HSE06 predicts that the (Si_{Hf} + Si_{Hf}) complex in HfO2 (hafnia) (space group Pca21, no. 29) (charge +1, spin 1/2, about C1 symmetry, nucleus: O with 1 Si at 1.81 Å and 2 Hf at 2.32 to 2.65 Å, with the most spin) (remark: a lower, rearranged state exists; the electron may be partly the host's own) has a p-projected spin magnetization within the atom's PAW sphere of 0.609 electrons.